Simulation summary

According to r2SCAN meta-GGA, Rh3ZnIn3 (R-3m) has a L* of 82, a colour parameter a* of -1, a b* (CIELAB color) of 10 and a C* of 10.
At the r2SCAN meta-GGA level, CaSc2Ni2 (P4/mbm) shows a L* of 76, a colour parameter a* of 0.00, a b* (CIELAB color) of 3 and a C* of 3.
According to r2SCAN meta-GGA, Mo5Mn (Cmmm) has a L* of 82, a colour parameter a* of 1, a b* (CIELAB color) of 4 and a C* of 5.
According to r2SCAN meta-GGA, BaCaSi2 (Pmc21) has a L* of 68, a colour parameter a* of 9, a b* (CIELAB color) of -5 and a C* of 10.
At the r2SCAN meta-GGA level, ScAgAu2Zn2 (P-3m1) shows a L* of 82, a colour parameter a* of 0.00, a b* (CIELAB color) of 8 and a C* of 8.
According to r2SCAN meta-GGA, TbCoSi2 (Cmcm) has a L* of 69, a colour parameter a* of 1, a b* (CIELAB color) of 0.00 and a C* of 1.
At the r2SCAN meta-GGA level, CsCl-type IrGa (Pm-3m) shows a L* of 74, a colour parameter a* of 2, a b* (CIELAB color) of 1 and a C* of 2.
According to r2SCAN meta-GGA, ScCoRuSi2 (I-4m2) has a L* of 73, a colour parameter a* of 4, a b* (CIELAB color) of 3 and a C* of 5.
According to r2SCAN meta-GGA, ScRhGa (P-62m) has a L* of 74, a colour parameter a* of -4, a b* (CIELAB color) of -6 and a C* of 8.
According to r2SCAN meta-GGA, Co3Ge2 (P-6m2) has a L* of 76, a colour parameter a* of 0.00, a b* (CIELAB color) of 3 and a C* of 3.
According to r2SCAN+rVV10, CsYbS2 (R-3m) has a L* of 44, a colour parameter a* of 4, a b* (CIELAB color) of -10 and a C* of 10.
At the r2SCAN meta-GGA level, La3ZrAl8 (R3m) shows a L* of 82, a colour parameter a* of -1, a b* (CIELAB color) of 0.00 and a C* of 1.
According to r2SCAN meta-GGA, PtZn4 (Im-3m) has a L* of 85, a colour parameter a* of -4, a b* (CIELAB color) of 4 and a C* of 5.
At the r2SCAN meta-GGA level, Ti2Ni3Al (Cmmm) shows a L* of 73, a colour parameter a* of -3, a b* (CIELAB color) of -5 and a C* of 5.
At the r2SCAN meta-GGA level, Hf2Zn2Sn (Cmmm) shows a L* of 78, a colour parameter a* of 2, a b* (CIELAB color) of 2 and a C* of 3.
According to r2SCAN meta-GGA, Zr3NbRh2 (P4/mmm) has a L* of 80, a colour parameter a* of 2, a b* (CIELAB color) of 8 and a C* of 9.